{"formula": "N3NbZr3", "sg": "Cmcm", "case": "(001) facet, 9.2 Å thin film", "xc": "DFT-r2SCAN", "surface energy [J/m2]": 1.67}
{"formula": "CuMg7Pb4", "sg": "Fd-3m", "case": "two solute atoms far from each other", "xc": "DFT-HSE06", "remark": "doubtful: it includes the strain energy of another functional's geometry", "interaction energy of the pair (negative for attraction) [eV]": 0.087}
{"formula": "Al2O3", "sg": "C2/c", "case": "(110) facet, 9.3 Å thin film", "xc": "sX-LDA", "electron affinity [eV]": 4.00, "measured": "Al2O3 (phase not stated): electron affinity 1.92 eV"}
{"formula": "Cr2MoN4Nb", "sg": "P3m1", "xc": "DFT-HSE06", "density of states within about 0.2 eV of the Fermi level [states/eV per atom]": 0.376}
{"formula": "AlAs3GaIn", "sg": "P3m1", "xc": "DFT-r2SCAN", "formation energy [eV/atom]": -0.47}
{"formula": "ordered Cd0.375Zn0.625Te", "sg": "Cm", "case": "chlorine dopant on a tellurium site (ClTe) (site 6 of 8), substituted fraction x = 1/24", "xc": "DFT-HSE06", "remark": "doubtful", "substitution energy [eV]": 0.78}
{"formula": "LaAg2Zn2", "case": "(100) film, about 8 Å thick (on the ordered crystal's own axes)", "xc": "DFT-r2SCAN", "density of states within about 0.2 eV of the Fermi level [states/eV per atom]": 0.569}
{"formula": "S3Se2Y6", "sg": "P-1", "case": "neutral yttrium-site vacancy (VY) (next to 3 S and 3 Se), 33-atom cell, chemical potentials of the pure elements", "xc": "DFT-HSE06", "remark": "doubtful: it includes the strain energy of another functional's geometry", "formation energy [eV]": 1.39}
{"formula": "Ca6SnZn5", "sg": "Immm", "case": "(001) facet, 7.7 Å thin film", "xc": "DFT-PBEsol", "surface energy [J/m2]": 0.77}
{"formula": "BaFeO8S2", "sg": "P-3", "case": "neutral iron self-interstitial (Fe_i), 36 atoms per supercell", "xc": "DFT-PBEsol", "calculated gap between filled and empty levels [eV]": 0.085}
{"formula": "CSc2", "sg": "P-3m1", "case": "magnesium dopant on a scandium site (MgSc), substituted fraction x = 1/18", "xc": "DFT-PBEsol", "density of states within about 0.4 eV of the Fermi level [states/eV per atom]": 0.764}
{"formula": "AgCu5", "sg": "Cmmm", "case": "(010) facet, 10.9 Å thin film", "xc": "DFT (LDA)", "work function [eV]": 4.96}
{"formula": "FePt", "sg": "Pmma", "case": "neutral Fe vacancy, 32-atom cell", "xc": "TASK", "density of states within about 0.4 eV of the Fermi level [states/eV per atom]": 0.694, "spin polarisation near the Fermi level [%]": -3.22, "net spin moment of the cell [μB]": 3.241, "largest spin moment on one atom [μB]": 3.482}
{"formula": "O8TiVW2", "sg": "Imm2", "case": "neutral tungsten-site vacancy (v_W) (site 1 of 2), 36-atom cell, chemical potentials of the pure elements", "xc": "DFT-HSE06", "remark": "doubtful: it includes the strain energy of another functional's geometry", "formation energy [eV]": -1.90}
{"formula": "GaNiV", "sg": "I4mm", "case": "(110) facet, 15.1 Å thin film", "xc": "DFT-r2SCAN", "surface energy [J/m2]": 1.96}
{"formula": "La2Au4Ga3Si", "sg": "C222", "case": "Cu substituting for Au (site 1 of 3), 1 in 12", "xc": "PET-OMat-S (machine-learned potential)", "substitution energy [eV]": 0.64}